Calculations on POCl2F (P21/c) with r2SCAN+rVV10 yield a ΔE_f of -1.73 eV/atom.